Formula	System	Theory	Lowest zone-centre optic mode frequency (negative when imaginary) [cm^-1]
CdI2-type hafnium(IV) selenide	+3% (0001) biaxial strain, out-of-plane dimension fixed	DFT-LDA	95.16
elemental silicon-III	-	Tersoff (force field)	178.4